HSE06 on r²SCAN geometries gives S-substituted SiGe (F-43m, Si-site dopant fraction 6.25%, dopant concentration 1.5×10²¹ cm⁻³) (non-SOC calculation, atomically ordered alloy, regular array of charge-neutral dopants, local symmetry -43m, undoped lattice constants from r2SCAN) (remark: not checked against measurements; another form is close in energy, and other methods may prefer it; its carriers are neither clearly free nor bound) a calculated gap between the doped cell's filled and empty bands (at the sampled k-points) of 0.078 eV.
r2SCAN meta-GGA predicts that Te-substituted 4H-SiC (P63mc, dopant concentration 7.6×10²⁰ cm⁻³, 1.56% of C positions) (supercell with periodic neutral dopants, hexagonal site, 4 nearest-neighbour Si, lattice vectors of the undoped host (r2SCAN), site symmetry m, scalar-relativistic (no SOC)) (remark: not checked against measurements; another form is close in energy, and other methods may prefer it; other states lie between the host-like edges) has a calculated gap between the doped cell's filled and empty bands (at the sampled k-points) of 0.316 eV.
TASK on r²SCAN geometries gives InAlP2 (P-4m2) with O replacing 6.25% of the P atoms, i.e. 1.4×10²¹ O atoms per cm³ (atomically ordered alloy, neutral dopants on a regular lattice, r2SCAN cell of the dopant-free crystal, SOC off) (remark: not checked against measurements; other states lie between the host-like edges) a calculated gap between the doped cell's filled and empty bands (at the sampled k-points) of 0.820 eV.